Compound & Case & Functional & Remark & ΔE$_{vac}$ relative to the adsorbate-free surface [eV] \\
\hline
bare, unpassivated (-111) surface of the monoclinic polymorph of HfO$_2$ & intact adsorbed trisilylamine, coverage = 0.76/nm2 & r2SCAN on r2SCAN+rVV10 geometries & at best metastable, as a reacted form is lower & -0.02 \\
hydroxylated (0001) surface of α-Al$_2$O$_3$ with a bridging OH density of 15.3 nm⁻² & intact adsorbed Ru(EtCp)2, coverage = 0.73/nm2 & r2SCAN on r2SCAN+rVV10 geometries & - & 0.03 \\